Calculated properties

[r²SCAN] zinc-blende Si0.5Ge0.5, Sn substituting for Ge adjacent to F in an interstitial position (Sn_Ge–F_i), ordered alloy phase: charge-state transition level (1+/1−) referenced to the VBM = 0.17 eV